First-principles data

compound; system; method; remark; quadrupole coupling C_Q of ¹¹⁵In [MHz]
amorphous InGaZnO4 of low density (5.24 g/cm³); "In atom (bonded to 6 O; 3.45 Å from the defect) at an O vacancy holding one H (charge -1; as H on metal; the missing O was bonded to 2 In and 2 Zn; nearest metals In at 1.7 Å, Zn at 1.8 Å, In at 2.1 Å, Zn at 2.3 Å and Ga at 3.4 Å)"; HSE06 on r2SCAN geometries; "such values missed their lab check, which had only other elements; a learned potential made the glass; it may ionize in a larger cell; metals trap two of the electrons, and in HSE06 such forms are almost never as stable as charge +1; the sign means little, as η is near 1"; 106